{"compound": "unsupported 6-cation-layer HfO₂ (111) slab cleaved from the monoclinic P21/c phase", "system": "yttrium doping in the innermost layers, 2 Y in place of Hf plus 1 O vacancy per 49 Å², bare surfaces", "method": "r²SCAN on r²SCAN+rVV10 geometries", "remark": "not checked against measurements", "E_sol vs. Y₂O₃ (bixbyite, consumed) and HfO₂ (monoclinic, released) [eV per Y]": 0.747, "absolute difference in vacuum-level step between the doped and undoped films [eV]": 0.24}